First-principles data

Calculations on a neutral interstitial O atom in orthorhombic Nb2RuPd5 (space group Pbam) (32-atom simulation cell) with r²SCAN yield a max. displacement of host atoms of 0.326 Å.

With r²SCAN, we obtain for a neutral interstitial C atom in hexagonal SrAgSi (space group P6_3/mmc) (24-atom simulation cell) a max. displacement of host atoms of 0.450 Å.

With r²SCAN, we obtain for a neutral native N interstitial in hexagonal Ti4SnN2O (space group P-6m2) (32-atom simulation cell) a max. displacement of host atoms of 0.245 Å.

Calculations on the neutral O vacancy (next to 1 Si) in tetragonal SnGeSi2O8 (space group P-4) (24-atom simulation cell) with HSE yield a max. displacement of host atoms of 0.529 Å.

With r²SCAN, we obtain for a neutral interstitial O atom in rhombohedral Ca2N (space group R-3m) (36-atom simulation cell) a max. displacement of host atoms of 0.275 Å.

With r²SCAN, we obtain for a neutral native In interstitial in triclinic In3GaPSb3 (space group P1) (32-atom simulation cell) a max. displacement of host atoms of 0.357 Å.

With r²SCAN+D3(BJ), we obtain for a neutral F interstitial in TiPt3Se8 (space group P-3m1) (36-atom cell) a max. displacement of host atoms of 0.473 Å.

With r²SCAN, we obtain for the neutral La vacancy in tetragonal La2MnAuN (space group P4/mmm) (30-atom simulation cell) a max. displacement of host atoms of 0.167 Å.

Calculations on a neutral interstitial C atom in tetragonal Nb2VSi2 (space group P4/mbm) (30-atom simulation cell) with r²SCAN yield a max. displacement of host atoms of 0.126 Å.

With HSE, we obtain for a neutral Br interstitial in CsBi2Br7 (space group P-1) (40-atom cell) a max. displacement of host atoms of 2.481 Å.

Calculations on a neutral Pb vacancy (site 3 of 7) in Pb7SSe4Te2 (space group I4mm) (28-atom cell) with r²SCAN yield a max. displacement of host atoms of 0.975 Å.

Calculations on a neutral interstitial H atom in rhombohedral Ag2SnGeBr6 (space group R3) (40-atom simulation cell) with GGA-PBEsol yield a max. displacement of host atoms of 1.671 Å.

Calculations on a neutral native N interstitial in tetragonal Ni6In2N (space group P4/mmm) (36-atom simulation cell) with r²SCAN yield a max. displacement of host atoms of 0.271 Å.

Calculations on a neutral Ga interstitial in Ba2Pd6GaAs (space group R-3m) (30-atom cell) with r²SCAN yield a max. displacement of host atoms of 1.279 Å.

With r²SCAN, we obtain for a neutral H interstitial in VIr6Rh (space group P4/mmm) (32-atom cell) a max. displacement of host atoms of 0.097 Å.

Calculations on a neutral O interstitial in In5AlN5As (space group P3m1) (36-atom cell) with r²SCAN (remark: doubtful: a reported test of magnetic order or of stability may not show what is said of it) yield a max. displacement of host atoms of 1.656 Å.

With r²SCAN, we obtain for a neutral native Sr interstitial in rhombohedral Sr2PtAl (space group R3m) (28-atom simulation cell) a max. displacement of host atoms of 0.735 Å.

With r²SCAN, we obtain for a neutral interstitial H atom in orthorhombic GeO2 (space group Pna2_1) (24-atom simulation cell) a max. displacement of host atoms of 0.245 Å.

Calculations on a neutral P-on-N antisite (site 4 of 5) in InAl5N5P (space group Cm) (36-atom cell) with r²SCAN yield a max. displacement of host atoms of 0.370 Å.

Calculations on a neutral native O interstitial in triclinic Na4TiO4 (space group P-1) (36-atom simulation cell) with r²SCAN yield a max. displacement of host atoms of 0.173 Å.

Calculations on a neutral interstitial Cu atom in rhombohedral Cd7HgS7Se (space group R3m) (48-atom simulation cell) with r²SCAN yield a max. displacement of host atoms of 0.231 Å.

Calculations on a neutral native O interstitial in trigonal RbPtO6I (space group P312) (27-atom simulation cell) with HSE yield a max. displacement of host atoms of 0.759 Å.

Calculations on a neutral Hf interstitial in La4HfZrO10 (space group Amm2) (48-atom cell) with HSE yield a max. displacement of host atoms of 2.625 Å.

Calculations on a neutral Cu interstitial in In5Al3P8 (space group Cm) (32-atom cell) with r²SCAN yield a max. displacement of host atoms of 0.080 Å.